Simulation summary

r2SCAN+rVV10 predicts that the band of the bend of SiH bonded to three C (8 modes per cell) at the reacting site after the step Si-H* + Hf(NMe2)4 → Si-Hf(NMe2)3* + HNMe2 on 4H-SiC(0001), with one H on each top Si atom (1.0 nm² cell) (remark: the product may have lower forms; less sure, as it couples to atoms that were held) has a harmonic freq. (intensity-weighted avg.) of 781 cm-1 and a harmonic band position after H → D exchange of 588 cm-1. a mean-field microkinetic model on r2SCAN+rVV10//rev-vdW-DF2 (worse than guessing on published processes) gives the AB-type thermal ALD cycle for Ir on Ir(211) (A = Ir(C5H5)(CO)2, B = N2H4) (doses: 10 Pa for 2 s then 100 Pa for 10 s, with 5 s purges) (remark: this model missed its lab check; every site acts as a step edge in the model; the precursor already loosens a ligand as it lands; the model has no sink for the precursor's carbon, so any that stays limits growth; no growth of Ir, with solid C favoured; that may be false, as this functional puts deposition too far uphill; a gap in growth may be false, as a full layer can jam in the model) a net Ir deposition per ALD cycle at 300 °C of 0.00 atoms/nm². harmonic transition-state theory on rev-vdW-DF2 gives the reaction TiI4* + SiI3* → TiI3* + SiI4* on Si/Ti-terminated C54-TiSi2(131) (axes a < b < c) (remark: this method missed its lab check on barriers; only an estimate, as no saddle converged; a reactant or product has no intact minimum) a log10 k_fwd (s⁻¹ per site, unit coverages) at 200 °C of 0.5, a log10 k_fwd (s⁻¹ per site, unit coverages) at 300 °C of 2.6 and a log10 k_fwd (s⁻¹ per site, unit coverages) at 400 °C of 4.1. transition-state theory on RPBE//r2SCAN+rVV10 predicts that the reaction N-H* + GaMe3 → N-GaMe2* + CH4 (first ligand exchange) on SiO2(101) (α-cristobalite, 4.9 NH2/nm²) (1.63 nm² cell) (remark: r2SCAN+rVV10 missed its lab check on barriers; the surface is metastable, as it has a lower form) has a log10 of the reaction rate per free site (s⁻¹) from the gas phase at 1 Torr and 100 °C of -15.3, a log10 of the reaction rate per free site (s⁻¹) from the gas phase at 1 Torr and 200 °C of -12.1, a log10 of the reaction rate per free site (s⁻¹) from the gas phase at 1 Torr and 300 °C of -9.9, a log10 of the reaction rate per free site (s⁻¹) from the gas phase at 1 Torr and 400 °C of -8.4, a log10(kf/s⁻¹) at 100 °C starting from the adsorbed pre-reaction complex of -4.9 and a log10(kf/s⁻¹) at 200 °C starting from the adsorbed pre-reaction complex of -1.2. LDA gives polar orthorhombic (Pca21) Hf0.5Zr0.5O2 with Al on 6.25% of the cation sites and F on 3.12% of the anion sites (stress-free, one quasi-random Hf15Zr15Al2O62F2 cell) (remark: not checked against measurements) a K_VRH of 217 GPa and a GH of 106 GPa. ωB97M-V/C-PCM//B3LYP-D4 gives the aqueous cleavage of the W-O bond of WO2(OH)-OWO2OH (a cluster model of WO3) by water (6 further explicit waters, in pure water, hydrolysis) (remark: this method missed its lab check; includes the metal's uptake of water; the metal may hold too few waters; forms with a further bridge, which can be much lower, were left out) a relative Gibbs energy of the pre-reactive complex (25 °C, separated reactants as zero) of -117.1 kJ mol⁻¹, a Gibbs energy of activation Δ‡G from separated reactants (tungsten–oxygen bond cleavage, T = 25 °C) of -51.8 kJ mol⁻¹ and a Gibbs free energy change from the separated reactants to the product complex at 25 °C of -78.9 kJ mol⁻¹. r²SCAN gives a Ga atom (bonded to 4 O; 3.81 Å from the defect) at interstitial H (charge -1; as a hydroxyl; nearest metals Ga at 2.4 Å, Ga at 2.4 Å, Ga at 2.6 Å, Ga at 2.9 Å and Ga at 3.0 Å) in amorphous oxide of Ga and Zn in the atomic ratio 2:1 (remark: such values missed their lab check; a learned potential made the glass; metals trap two of the electrons; includes a lasting rearrangement of the glass) a ⁷¹Ga quadrupolar coupling constant C_Q of 19.6 MHz and an electric-field-gradient (EFG) asymmetry η of 0.78. r²SCAN predicts that the Si–F complex (Si(Ga)–F(i)) in wurtzite GaN (P6_3mc, no. 186) (charge 0, Cs symmetry, local vibrational mode: the 2nd highest of 10 found about its light atoms) (remark: further local modes may be missing) has a squared amplitude of the normalised mass-weighted eigenvector on one N atom at a distance of 2.33 Å from the defect F of 0.44, a squared amplitude of the normalised mass-weighted eigenvector on one N atom at a distance of 2.34 Å from the defect F of 0.32, a KE(defect F)/KE(mode) of 0.10 and a squared amplitude of the normalised mass-weighted eigenvector on one N atom at a distance of 2.45 Å from the defect F of 0.02.